First-principles data

With r²SCAN shifted to the HSE06 gap, we obtain for Rb₂Mg₃HgF₁₂ (space group R-3m) a refractive index at 589 nm (across c) of 2.30 and a refractive index at 589 nm (along c) of 2.50. Calculations on NaInWF₆ (space group P-31c) with r²SCAN+U yield a site moments (W) of 0.96 μB and a site moments (F) of 0.03 μB. Calculations on Y2Ni3RhSi4 (space group P-4m2) with r²SCAN yield a plasma frequency of 4.38 eV, a rms Fermi velocity of 4.90 ×10⁵ m/s, a resistivity times mean free path of 13.4 ×10⁻¹⁶ Ω m², a lowest plasma frequency of 3.69 eV, a highest plasma frequency of 4.69 eV and a resistivity times mean free path along best axis of 11.5 ×10⁻¹⁶ Ω m². With r²SCAN, we obtain for HfMn₆GaSn₅ (space group P-6m2) a states at the Fermi level of 0.59 per eV per atom. With r²SCAN, we obtain for NbAuZn4 (space group P6/mmm) a mean interband ε2 from 800 to 2500 nm of 22. With r²SCAN, we obtain for Ca3Rh2Pd2As4 (space group P-3m1) an interband ε2 (0.5 eV) of 19, an interband ε2 (0.75 eV) of 33, an interband ε2 (1 eV) of 24, an interband ε2 (1.25 eV) of 10, an interband ε2 (1.5 eV) of 7.5 and an interband ε2 (2 eV) of 10. Calculations on Fe₂ScOsO₈ (space group Cmmm) with r²SCAN+U yield an electron mass (along c) of 0.80 m_e, an electron mass (along b) of 1.3 m_e and an electron mass (along a) of 2.5 m_e. With r²SCAN, we obtain for Ta₃SeIBr₆ (space group P3m1) a r2SCAN gap without the coupling of 0.95 eV. With HSE, we obtain for Na4FeAl3O8 (space group P1) a computed band gap of 4.87 eV. With r²SCAN, we obtain for TaVAl (space group Imma) a plasma frequency of 3.32 eV, a rms Fermi velocity of 3.12 ×10⁵ m/s, a resistivity times mean free path of 15.3 ×10⁻¹⁶ Ω m², a lowest plasma frequency of 2.68 eV, a highest plasma frequency of 3.88 eV and a resistivity times mean free path along best axis of 10.9 ×10⁻¹⁶ Ω m². Calculations on C₃H₃LiMnO₆ (space group P2₁3) with r²SCAN+U+rVV10 yield a shear modulus of 12.3 GPa, a Young's modulus of 29.9 GPa, a Poisson ratio of 0.22, a density of 2.02 g/cm³, a hydrostatic bulk modulus of 17.7 GPa and a universal anisotropy index of 0.35. Calculations on SeF (space group P1) with HSE yield a computed least direct gap of 2.65 eV, a computed band gap with spin-orbit coupling of 2.44 eV and a computed least direct gap with spin-orbit coupling of 2.52 eV.